Simulation summary

Q: What does MACE-MPA-0 (machine-learned potential) give for Ba3Sc2ZrS7O2 (C2/m)?
A: The compression modulus is 61 GPa.

Task: estimate the r2SCAN result for ordered MgSiAs1.5P0.5 (No. 5).
Answer: compression modulus 70 GPa

Task: estimate the MACE-MPA-0 (machine-learned potential) result for Ba2ScZrO6 (No. 225).
Answer: compression modulus 123 GPa

Q: What does PET-OMAD-S (machine-learned potential) give for MgCd2S2Se (I-4m2)?
A: The compression modulus is 55 GPa.

Task: estimate the PBEsol result for B4PAsSb2 (No. 25).
Answer: compression modulus 126 GPa

Task: estimate the MACE-MPA-0 (machine-learned potential) result for ZnPtNi2N (No. 123).
Answer: compression modulus 167 GPa

Q: What does SevenNet-0 (machine-learned potential) give for NiCuIn4 (P4/mmm)?
A: The compression modulus is 71 GPa.

Task: estimate the r2SCAN result for CrSi (chromium monosilicide) (No. 198).
Answer: compression modulus 225 GPa